wurtzite GaN [P63mc], interstitial Pt, charge +1, spin 1/2, about C1 symmetry, nucleus: Ga with 4 N at 1.92 to 1.98 Å and 1 Pt at 2.65 Å, 2.65 Å from the atom with the most spin
functional: DD-PBE0 on HSE06 geometries
remark: the isotropic part lacks core polarization
isotropic hf interaction constant a of ⁶⁹Ga: -20.4 MHz
b(⁶⁹Ga) (axial hf term, A∥ = a + 2b): 0.53 MHz